Computed values

At the RPBE level, V diffusion along the Σ7 (21-30)[0001] symmetric tilt grain boundary in hcp Ru (remark: the same calculation in r2SCAN missed its lab check) shows a substitutional vanadium energy relative to the most stable vanadium state there of 0.00 eV, a relative energy of the substitutional V–vacancy pair on Ru sites, referenced to the most stable V state there of 1.14 eV and an energy of interstitial or interstitialcy V above the most favourable V configuration there of 1.20 eV.
According to r2SCAN, gallium interstitial close to the amorphous Al2O3/amorphous InGa3Zn2O8 interface (1.3 Å into the amorphous InGa3Zn2O8 from interface 1, bonded to 4 O at charge +3, bonded to 1 Ga + 3 O at charge +1) (remark: one site in one model; a metastable level in HSE06; includes a wider rearrangement of the stack; the defect moves or rebonds away from this site; not converged with the cell's size; an unsure charge correction; the same calculation in HSE06 missed its lab check) has a defect level (+2/+1) above EV of a-InGa3Zn2O8 of 1.42 eV.
At the rev-vdW-DF2 level, an ordered monolayer of the thiol C4H10S (R-SH → RS* + ½ H2, R = butyl) on unmodified titanium (0001) (5.39 molecules per nm², 2 per cell) (remark: this kind of calculation missed its lab check; r2SCAN+rVV10's magnetism here may be an artefact; such changes were mostly too negative; without spin, though the layer may be magnetic) shows a work-function modification Δϕ due to the coating of -2.11 eV.
At the r2SCAN level, the recoil ejection of AlF from the surface of AlN(10-10) with F on all top-layer Al sites and H on all top-layer N sites, one atom per site (kick along the outward normal to the group AlF as a whole, which has 3 Al-N bonds to the surface and whose Al lies 1.56 Å below the highest atom, 0.93 nm² cell at 0 K) (remark: not checked against measurements) shows an unrelaxed removal energy of neutral AlF (all atoms fixed) of 9.28 eV.